According to r2SCAN, Zn5Ga4 in I4/mmm has an electric field gradient Vzz at Ga of -5.28 ×10²¹ V/m², an EFG asymmetry parameter η at the Ga site of 0.13, an abs(CQ) for Ga of 21.8 MHz and a highest nuclear quadrupole resonance frequency of gallium of 10.9 MHz. According to r2SCAN+rVV10, CdHfCl6 in P-31c has an electric field gradient Vzz at Cl of -6.77 ×10²¹ V/m², an EFG asymmetry parameter η at the Cl site of 0.46, an abs(CQ) for Cl of 13.4 MHz and a highest nuclear quadrupole resonance frequency of chlorine of 6.92 MHz. At the r2SCAN+rVV10 level, Np(PO4)F2 in Pmmn shows an electric field gradient Vzz at P of -2.17 ×10²¹ V/m², an EFG asymmetry parameter η at the P site of 0.60, an electric field gradient Vzz at F of 4.82 ×10²¹ V/m² and an EFG asymmetry parameter η at the F site of 0.44. According to r2SCAN+U+rVV10, ScCrO2Br2 in Pmm2 has an electric field gradient Vzz at Sc of -3.14 ×10²¹ V/m², an EFG asymmetry parameter η at the Sc site of 0.45, an abs(CQ) for Sc of 16.7 MHz, a highest nuclear quadrupole resonance frequency of scandium of 3.51 MHz, an electric field gradient Vzz at Cr of -2.65 ×10²¹ V/m² and an EFG asymmetry parameter η at the Cr site of 0.32.